Calculated properties

r²SCAN+rVV10 predicts that HfCp(NMe2)3 adsorbed on bare wurtzite ZnO(10-10) (coverage 0.54 × 10¹⁴ cm⁻², molecular state) (remark: partly dissociated, with a bond stretched by over 18%) has a length of the shortest adsorbate-to-surface Hf-O bond of 2.12 Å, a length of the shortest adsorbate-to-surface N-Zn bond of 1.98 Å, a largest change in Hf-N bond length on adsorption of 0.393 Å, a largest change in Hf-C bond length on adsorption of -0.068 Å and a largest change in C-N bond length on adsorption of 0.033 Å.